DFT results

transition-state theory on CCSD(T)//PBE0-D3(BJ) run on gas-phase reaction PtMe2(cod) + H2O → PtMe(OH)(cod) + CH4, cod: 1,5-cyclooctadiene (remark: not checked against measurements; the barrier from the reactants' complex may be much higher) finished: log10 of the pseudo-first-order rate coefficient (s⁻¹) at 200 °C under 100 Pa of the co-reactant = -13.0, log10 of the pseudo-first-order rate coefficient (s⁻¹) at 300 °C under 100 Pa of the co-reactant = -10.4, log10 of the pseudo-first-order rate coefficient (s⁻¹) at 400 °C under 100 Pa of the co-reactant = -8.5
transition-state theory on PBE0-D3(BJ) run on the gas-phase reaction Ga(NEt2)3 + HF → GaF(NEt2)2 + HNEt2 (remark: not checked against measurements; the reactants first form a complex; the barrier from the reactants' complex may be much higher; at the collision or kT/h limit) finished: log10 of the pseudo-first-order rate coefficient (s⁻¹) at 300 °C under 100 Pa of the co-reactant = 6.9
transition-state theory on r2SCAN-D4//ωB97M-V run on the gas-phase reaction WBr4 + H2 → WHBr3 + HBr (remark: not checked against measurements; the saddle lies below the separated products; oxidative addition wasn't searched) finished: log10 of the pseudo-first-order rate coefficient (s⁻¹) at 200 °C under 100 Pa of the co-reactant = -7.0, log10 of the pseudo-first-order rate coefficient (s⁻¹) at 300 °C under 100 Pa of the co-reactant = -4.9, log10 of the pseudo-first-order rate coefficient (s⁻¹) at 400 °C under 100 Pa of the co-reactant = -3.4
transition-state theory on r2SCAN-D4//PBE0-D3(BJ) run on gas-phase reaction SiH2(NEt2)2 + HF → SiH2F(NEt2) + HNEt2 (remark: not checked against measurements; the barrier from the reactants' complex may be much higher) finished: log10 of the pseudo-first-order rate coefficient (s⁻¹) at 200 °C under 100 Pa of the co-reactant = 2.1, log10 of the pseudo-first-order rate coefficient (s⁻¹) at 300 °C under 100 Pa of the co-reactant = 2.1, log10 of the pseudo-first-order rate coefficient (s⁻¹) at 400 °C under 100 Pa of the co-reactant = 2.1
transition-state theory on ωB97M(2)//PBE0-D3(BJ) run on gas-phase reaction Zn(NEt2)2 + NH3 → Zn(NH2)(NEt2) + HNEt2 (remark: not checked against measurements; the barrier from the reactants' complex may be much higher) finished: log10 of the pseudo-first-order rate coefficient (s⁻¹) at 200 °C under 100 Pa of the co-reactant = 0.6, log10 of the pseudo-first-order rate coefficient (s⁻¹) at 300 °C under 100 Pa of the co-reactant = 1.0, log10 of the pseudo-first-order rate coefficient (s⁻¹) at 400 °C under 100 Pa of the co-reactant = 1.2
transition-state theory on ωB97M-V//PBE0-D3(BJ) run on gas-phase reaction SiMe2Cl2 + NH3 → SiMe2Cl(NH2) + HCl (remark: not checked against measurements; the barrier from the reactants' complex may be much higher) finished: log10 of the pseudo-first-order rate coefficient (s⁻¹) at 200 °C under 100 Pa of the co-reactant = -2.4, log10 of the pseudo-first-order rate coefficient (s⁻¹) at 300 °C under 100 Pa of the co-reactant = -1.6, log10 of the pseudo-first-order rate coefficient (s⁻¹) at 400 °C under 100 Pa of the co-reactant = -1.1
transition-state theory on r2SCAN-D4//PBE0-D3(BJ) run on gas-phase reaction Ru(allyl)2(cod) + H2 → Ru(allyl)H(cod) + propene, cod: 1,5-cyclooctadiene (remark: not checked against measurements; oxidative addition wasn't searched) finished: log10 of the pseudo-first-order rate coefficient (s⁻¹) at 200 °C under 100 Pa of the co-reactant = -7.1, log10 of the pseudo-first-order rate coefficient (s⁻¹) at 300 °C under 100 Pa of the co-reactant = -5.1, log10 of the pseudo-first-order rate coefficient (s⁻¹) at 400 °C under 100 Pa of the co-reactant = -3.6
transition-state theory on ωB97M-V//PBE0-D3(BJ) run on gas-phase reaction MoO2Cl2 + H2 → MoO2HCl + HCl (remark: not checked against measurements) finished: log10 of the pseudo-first-order rate coefficient (s⁻¹) at 200 °C under 100 Pa of the co-reactant = -12.0, log10 of the pseudo-first-order rate coefficient (s⁻¹) at 300 °C under 100 Pa of the co-reactant = -9.2, log10 of the pseudo-first-order rate coefficient (s⁻¹) at 400 °C under 100 Pa of the co-reactant = -7.2
transition-state theory on ωB97M(2)//PBE0-D3(BJ) run on gas-phase reaction Sc(OMe)3 + NH3 → Sc(NH2)(OMe)2 + MeOH (remark: not checked against measurements; the saddle lies below the separated products; the reactants first form a complex; the barrier from the reactants' complex may be much higher) finished: log10 of the pseudo-first-order rate coefficient (s⁻¹) at 200 °C under 100 Pa of the co-reactant = -0.6, log10 of the pseudo-first-order rate coefficient (s⁻¹) at 300 °C under 100 Pa of the co-reactant = 0.9, log10 of the pseudo-first-order rate coefficient (s⁻¹) at 400 °C under 100 Pa of the co-reactant = 2.0
transition-state theory on PBE0-D3(BJ) run on the gas-phase reaction GaMe2(OiPr) + NH3 → GaMe2(NH2) + iPrOH (remark: not checked against measurements; the saddle lies below the separated products; the reactants first form a complex; the barrier from the reactants' complex may be much higher) finished: log10 of the pseudo-first-order rate coefficient (s⁻¹) at 200 °C under 100 Pa of the co-reactant = 4.3, log10 of the pseudo-first-order rate coefficient (s⁻¹) at 300 °C under 100 Pa of the co-reactant = 3.9, log10 of the pseudo-first-order rate coefficient (s⁻¹) at 400 °C under 100 Pa of the co-reactant = 3.6
transition-state theory on ωB97M-V//PBE0-D3(BJ) run on gas-phase reaction VOCl3 + HF → VOFCl2 + HCl (remark: not checked against measurements; the barrier from the reactants' complex may be much higher) finished: log10 of the pseudo-first-order rate coefficient (s⁻¹) at 200 °C under 100 Pa of the co-reactant = -2.2, log10 of the pseudo-first-order rate coefficient (s⁻¹) at 300 °C under 100 Pa of the co-reactant = -1.2, log10 of the pseudo-first-order rate coefficient (s⁻¹) at 400 °C under 100 Pa of the co-reactant = -0.6
transition-state theory on ωB97M-V//PBE0-D3(BJ) run on the gas-phase reaction IrH(PF3)4 + NH3 → Ir(NH2)(PF3)4 + H2 (remark: not checked against measurements; a lower saddle may have been missed; the barrier from the reactants' complex may be much higher) finished: log10 of the pseudo-first-order rate coefficient (s⁻¹) at 200 °C under 100 Pa of the co-reactant = -31.5, log10 of the pseudo-first-order rate coefficient (s⁻¹) at 300 °C under 100 Pa of the co-reactant = -25.3, log10 of the pseudo-first-order rate coefficient (s⁻¹) at 400 °C under 100 Pa of the co-reactant = -20.9